r²SCAN with HSE06 band edges predicts that C49-TiSi2 on Si(111), with segregated B (remark: this method failed its lab check) has a Schottky barrier to the conduction band of 0.53 eV and a Schottky barrier to the valence band of 0.59 eV. r²SCAN+rVV10 with dielectric-dependent hybrid r²SCAN band edges predicts that CuInSe2 (110) on a Ga2AsP (112) [zincblende (110)] substrate, coincidence cell 2 (remark: not checked against measurements) has an Ev(film) - Ev(substrate) of -0.02 eV and an Ec(film) - Ec(substrate) of -1.09 eV. r²SCAN with HSE06 band edges gives Al on CdZnTe2(001) (remark: this method failed a lab check: a barrier's change between two contacts on one III–V crystal; this method failed a lab check: a barrier's change between two nitrides or other such compounds on Si or Ge) a Schottky barrier to the conduction band of 0.83 eV and a Schottky barrier to the valence band of 0.65 eV. r²SCAN gives the crystalline Mo–ZrO2 interface (remark: a learned potential made the glass; this method failed its lab check) an EWF of 3.974 eV. r²SCAN with hybrid band edges predicts that GaN with a Dy0.6Zr0.4O1.7 overlayer (remark: a learned potential made the glass; 4f levels left out) has a valence band offset (VBO, barrier for holes) of 1.328 eV. r²SCAN+rVV10 with HSE06 band edges predicts that RbDyO2 (0001) on a Ca3AsN (110) substrate (remark: 4f levels left out) has an Ev(film) - Ev(substrate) of -0.06 eV and an Ec(film) - Ec(substrate) of 3.35 eV. r²SCAN gives NiGe(101)/Ge(111) contact with In dopant atoms on interfacial Ge sites (1.79·10¹⁴ at./cm²) (remark: the Fermi level reaches a band edge; an idealized interface; this method failed its lab check) an electron Schottky barrier height of 0.33 eV and a hole barrier height of 0.03 eV. r²SCAN+rVV10 predicts that TaS2 (0001)/triclinic HfZrO4 (101) [baddeleyite (-101)] has a shortest nearest-neighbor distance across the interface of 1.62 Å and a potential step due to the interface dipole of 0.71 eV. r²SCAN+rVV10 with HSE06 band edges predicts that P21/m Ir4Si5(001) on P42/mnm MgF2(100) (remark: this method failed a lab check: a barrier's change between two metals on one substrate) has a Schottky barrier to the conduction band of 2.39 eV and a Schottky barrier to the valence band of 7.24 eV. r²SCAN+rVV10 gives Fd-3m C(110) on Pa-3 ZnSe2(110) a shortest nearest-neighbor distance across the interface of 2.02 Å. r²SCAN+rVV10 predicts that rhombohedral LaAlO3 (01-12) (distorted by relaxation)/SrRuO3 (010) (remark: this method missed its lab check) has an out-of-plane static permittivity of the film's bulk crystal of 25.7 and a surface-normal component of the film material's bulk electronic dielectric tensor of 4.44. r²SCAN+rVV10 gives the Si-terminated CoSi (111) (FeSi type)–Sn (100) interface an ideal work of separation of 2.13 J/m^2, a work of adhesion Wad (at most 2γ_metal) of 1.19 J/m^2, a contact angle (CA) of 0 degrees and an equilibrium interfacial distance d0 of 1.66 Å.